With DFT (r2SCAN), we obtain for near-interfacial V_O defect with one N atom added, a-Al2O3 on a-InGaZn4O7 (5.2 Å into the a-Al2O3 from interface 1) (remark: one site in one model; a metastable level in HSE06; the same calculation in HSE06 missed its lab check) a +1/0 CTL referenced to the VBM of amorphous InGaZn4O7 of 1.06 eV and a 0/-1 CTL referenced to the VBM of amorphous InGaZn4O7 of 1.26 eV.